DFT results

r2SCAN gives YSc3Rh4 (R-3m, No. 166) a formation energy per atom of -1.00 eV/atom. r²SCAN+rVV10 predicts that Ba2Ag3Se2S2 (I4/mmm) has a formation energy per atom of -1.13 eV/atom. r²SCAN+U gives GaCrBr2F (P4/mmm, No. 123) a formation energy per atom of -1.27 eV/atom. r²SCAN+rVV10 predicts that HgC12N6H8Cl2 (P-1) has a formation energy per atom of 0.05 eV/atom. r2SCAN predicts that CuGe2SiP4 (I-42m, No. 121) has a formation energy per atom of -0.09 eV/atom. r2SCAN predicts that HfPtZn2 (Cmcm) has a formation energy per atom of -0.59 eV/atom. r2SCAN gives Hf2Pd3CuAl2 (P3m1, No. 156) a formation energy per atom of -0.72 eV/atom. r²SCAN+rVV10 gives K8AuI4Br3 (R-3m, No. 166) a formation energy per atom of -1.60 eV/atom. r2SCAN predicts that Ni3Pd3Sn2 (Pmmm, No. 47) has a formation energy per atom of -0.27 eV/atom. r2SCAN gives Y2Ir2Cu (Immm, No. 71) a formation energy per atom of -0.71 eV/atom. r2SCAN gives Er3Fe2Ge3 (Cmcm, No. 63) a formation energy per atom of -0.66 eV/atom. r2SCAN predicts that K6InO4 (P63mc) has a formation energy per atom of -1.28 eV/atom. r2SCAN gives RuRh4Ga5 (P4/mmm, No. 123) a formation energy per atom of -0.67 eV/atom. r²SCAN+rVV10 predicts that Cs2Na2ZnAs2 (R-3m, No. 166) has a formation energy per atom of -0.50 eV/atom. r²SCAN+U+rVV10 predicts that LiTlFeBr4 (I-4, No. 82) has a formation energy per atom of -1.07 eV/atom. r2SCAN gives BaPtZn (P63/mmc) a formation energy per atom of -0.74 eV/atom. r2SCAN predicts that Mg3Pt3Ga2 (P63/mcm, No. 193) has a formation energy per atom of -0.70 eV/atom. r2SCAN gives Zr2AlSe (Cmcm, No. 63) a formation energy per atom of -1.03 eV/atom. r2SCAN predicts that YHfCu6 (Pmm2, No. 25) has a formation energy per atom of -0.13 eV/atom. r²SCAN+U predicts that Mn3CrSn2(PO4)6 (P1) has a formation energy per atom of -2.27 eV/atom. r²SCAN+U gives CsNa2CeBr6 (R3, No. 146) a formation energy per atom of -2.02 eV/atom. r2SCAN gives La3Co3Sn (P63/m, No. 176) a formation energy per atom of -0.20 eV/atom. r2SCAN gives Ca2Ag4Al3 (Cmce) a formation energy per atom of -0.26 eV/atom. r²SCAN+rVV10 predicts that NiGa2Te4 (P1) has a formation energy per atom of -0.27 eV/atom. r2SCAN predicts that Re6RhPt (P-6m2) has a formation energy per atom of -0.22 eV/atom. r2SCAN gives Sr11Ru10O33 (P-1, No. 2) a formation energy per atom of -2.05 eV/atom. r2SCAN predicts that La3ScIn2 (Ibam, No. 72) has a formation energy per atom of -0.44 eV/atom. r2SCAN gives Ba4IrGa (C2/c, No. 15) a formation energy per atom of -0.24 eV/atom. r²SCAN+rVV10 gives K2HoErTe4 (P2/m, No. 10) a formation energy per atom of -1.64 eV/atom. r2SCAN gives Rb3Dy2HoO6 (C2/m, No. 12) a formation energy per atom of -2.98 eV/atom. r2SCAN gives Na3CeRh2Se6 (C2/m, No. 12) a formation energy per atom of -1.15 eV/atom. r²SCAN+rVV10 gives Sr2RhP (R3m, No. 160) a formation energy per atom of -0.83 eV/atom.